First-principles data

| Formula | Symmetry | System | Method | Length of lattice vector a [Å] | c [Å] | Crystal density [g cm⁻³] | Mean nearest-neighbour (NN) spacing [Å] | Shortest Ir–neighbor distance in the first coordination shell [Å] | d_max from Ir to its first coordination shell [Å] |
|---|---|---|---|---|---|---|---|---|---|
| IrCuK₂H₆ | P3̄m1, No. 164 | +1% (0001) biaxial strain | HSE06 | 5.791 | 4.994 | 3.893 | 1.957 | 1.682 | 1.682 |